First-principles data

Mg1 O1, Ti at the Mg position, spin magnetic moments of 1 and 2 μB in charge states +1 and 0, respectively
functional: r2SCAN
remark: the carrier changes its orbital on the way; such barriers missed their lab check, and real ones can be far lower
Marcus electron-capture barrier, q = +1: 0.01 eV
Marcus-theory energy barrier to hole capture, initial charge 0: 1.77 eV

alpha-quartz SiO2, P at the Si position next to a Si vacancy, spin magnetic moments of 0 and 1 μB in charge states -1 and -2, respectively
functional: r2SCAN
remark: a lower electronic state was found; one charge is never the lowest (negative U); one vibration describes it poorly; from an extrapolated curve; such barriers missed their lab check, and real ones can be far lower
Marcus electron-capture barrier, q = -1: 0.04 eV

Al1 N1, Na at the Al position, N↑ − N↓ equivalent to 2 μB at q = 0 and 1 μB at q = -1, higher-lying local minimum at q = -1
functional: HSE06
remark: the carrier changes its orbital on the way; such barriers missed their lab check, and real ones can be far lower
Marcus-theory energy barrier to hole capture, initial charge -1: 0.22 eV

beta-Si3N4, B at the Si position next to a N vacancy, N site, CN = 3 (Si), d_avg = 1.73 Å, M = 0 μB (q = +2), 1 μB (q = +1)
functional: DD-r²SCAN
remark: one charge is never the lowest (negative U); such barriers missed their lab check, and real ones can be far lower
Marcus electron-capture barrier, q = +2: 0.89 eV
ΔEb for hole capture, q = +1 (classical, from potential energy curves along the configuration coordinate): 0.00 eV
Marcus-theory energy barrier to hole capture, initial charge +1: 0.00 eV

Si, substitutional In atom next to a substitutional Pt atom, spin magnetic moments of 1 and 0 μB in charge states 0 and -1, respectively
functional: DD-r²SCAN
remark: such barriers missed their lab check, and real ones can be far lower
Marcus electron-capture barrier, q = 0: 0.12 eV

As1 Ga1, Be at the Ga position next to an As vacancy, spin magnetic moments of 1 and 0 μB in charge states -1 and -2, respectively
functional: DD-r²SCAN
remark: one charge is never the lowest (negative U); the pair isn't bound at some charges; one vibration describes it poorly; the carrier moves to other atoms on the way, and a lower barrier may exist; such barriers missed their lab check, and real ones can be far lower
Marcus-theory energy barrier to hole capture, initial charge -2: 0.22 eV

rutile TiO2, Tc at the Ti position, spin magnetic moments of 1 and 2 μB in charge states +2 and +1, respectively
functional: HISS
remark: depends on the cell's size; such barriers missed their lab check, and real ones can be far lower
Marcus electron-capture barrier, q = +2: 0.61 eV

4H-SiC, Cl at the C position next to a Si vacancy, on a hexagonal C lattice site and a quasi-cubic Si lattice site, total spin moment 2 μB in the +1 charge state and 1 μB in the 0 charge state
functional: HSE06
remark: the spin is unsure; the carrier changes its orbital on the way; such barriers missed their lab check, and real ones can be far lower
Marcus electron-capture barrier, q = +1: 1.34 eV
ΔEb for hole capture, q = 0 (classical, from potential energy curves along the configuration coordinate): 1.27 eV
Marcus-theory energy barrier to hole capture, initial charge 0: 1.04 eV

hexagonal La2O3 (P-3m1), Ni on La's site, net spin 3 μB at charge 0 and 2 μB at charge -1
functional: HISS
remark: the carrier changes its orbital on the way; such barriers missed their lab check, and real ones can be far lower
Marcus electron-capture barrier, q = 0: 1.12 eV

baddeleyite-type HfO2, Ni at an interstitial site, spin magnetic moments of 1 and 0 μB in charge states -1 and -2, respectively
functional: HSE06
remark: one charge is never the lowest (negative U); a lower electronic state was found; one vibration describes it poorly; the host also self-traps holes; such barriers missed their lab check, and real ones can be far lower
Marcus-theory energy barrier to hole capture, initial charge -2: 2.07 eV

beta-Ga2O3 (C2/m), Hf on Ga's site next to a vacancy of O, on the Ga site with 6 O neighbours at a mean 2.00 Å and the O site with 3 Ga neighbours at a mean 1.87 Å, net spin 1 μB at charge +2 and 0 μB at charge +1, in a metastable form at charge +2
functional: HSE06
remark: one charge is never the lowest (negative U); the pair isn't bound at some charges; such barriers missed their lab check, and real ones can be far lower
Marcus electron-capture barrier, q = +2: 0.32 eV

Ga1 N1, B at the Ga position next to Be at the Ga position, spin magnetic moments of 1 and 0 μB in charge states 0 and -1, respectively
functional: DD-r²SCAN
remark: the pair isn't bound at some charges; from an extrapolated curve; such barriers missed their lab check, and real ones can be far lower
Marcus electron-capture barrier, q = 0: 0.37 eV
ΔEb for hole capture, q = -1 (classical, from potential energy curves along the configuration coordinate): 0.00 eV
Marcus-theory energy barrier to hole capture, initial charge -1: 0.00 eV

zinc blende ZnS (F-43m), Ge at the Zn position, spin magnetic moments of 0 and 1 μB in charge states +2 and +1, respectively
functional: DD-r²SCAN
remark: such barriers missed their lab check, and real ones can be far lower
Marcus electron-capture barrier, q = +2: 0.40 eV
ΔEb for hole capture, q = +1 (classical, from potential energy curves along the configuration coordinate): 0.42 eV
Marcus-theory energy barrier to hole capture, initial charge +1: 0.31 eV

alpha-Al2O3 (R-3c), C at the O position next to H at an interstitial site, spin magnetic moments of 1 and 0 μB in charge states 0 and -1, respectively
functional: HISS
remark: such barriers missed their lab check, and real ones can be far lower
Marcus electron-capture barrier, q = 0: 1.77 eV
Marcus-theory energy barrier to hole capture, initial charge -1: 1.02 eV

C (Fd-3m), Cl on C's site, net spin 3 μB at charge 0 and 2 μB at charge -1
functional: r2SCAN
remark: the spin is unsure; such barriers missed their lab check, and real ones can be far lower
Marcus electron-capture barrier, q = 0: 0.17 eV

cubic BAs, Ni at the B position, spin magnetic moments of 2 and 1 μB in charge states -1 and -2, respectively
functional: HISS
remark: such barriers missed their lab check, and real ones can be far lower
Marcus electron-capture barrier, q = -1: 0.09 eV